## trigonal ZnSiN2 (zinc silicon nitride) (P3m1, no. 156), biaxially strained by +1.5% in the (0001) plane, cell otherwise fixed
DFT-PBEsol results
energy relative to the unstrained cell: 6.125 meV/atom
mean in-plane stress, positive in tension: 6.267 GPa

## 2H-tungsten diselenide (P63/mmc, no. 194), +3% strain along the [11-20] axis, no transverse cell relaxation
GFN1-xTB (tight binding) results
energy relative to the unstrained cell: 8.865 meV/atom
uniaxial stress, positive in tension: 4.794 GPa

## orthorhombic Ti2PtPdSi2 (Pmn21, no. 31), uniaxially strained by +1.2% along [001]
DFT-r2SCAN results
energy relative to the unstrained cell: 1.740 meV/atom
uniaxial stress, positive in tension: 3.215 GPa

## NaCl-type tin antimonide, +2% (001) biaxial strain
PET-OMAD-S (machine-learned potential) results
energy relative to the unstrained cell: 8.841 meV/atom
mean in-plane stress, positive in tension: 2.399 GPa